DFT results

compound & system & theory & remark & result \\
\hline
bare (100) face of TiN & Ga atom (bonded to 3 C, and to N of the surface) of intact adsorbed GaEt3, coverage 0.86 per nm² & r2SCAN on r2SCAN+rVV10 geometries & the hole is probably overscreened in this small cell & Bader charge of Ga (with the core hole, counting its charge) 1.47 e; adsorbate's gain of Bader electrons with the core hole (which overstates the charge transfer) 0.47 \\
O-vacancy defect near the Hf₀.₅Zr₀.₅O₂(100) (orthorhombic)/Al₂O₃ (amorphous) interface & 0.7 Å into the amorphous Al2O3 from interface 1, total charge +2, reaction: H in the O vacancy + H on a nearby anion → the vacancy + H2 & r2SCAN + harmonic transition-state theory & one path at one site in one model; only H's modes are counted; no tunnelling; not checked against measurements & kinetic isotope effect on the reverse rate, hydrogen over deuterium (at 125 °C) 1.9; kinetic isotope effect on the reverse rate, hydrogen over deuterium (at 400 °C) 1.8 \\
gaseous SiH3(OEt)⁺ & doublet, cation of: ethoxysilane & ωB97X-D3(BJ) & - & zero-point energy 2.551 eV \\
amorphous HfO₂ with 6.7×10¹⁴ OH/cm² & reaction AcOH → OAc* + H* (by O-H scission; AcOH = acetic acid), 1.19 nm² cell & ωB97M-V//r2SCAN+rVV10 & not checked against measurements; one patch of a glass that a learned potential made; other bonds change too & reaction energy (from the separated reactants to the adsorbed products) -1.49 eV \\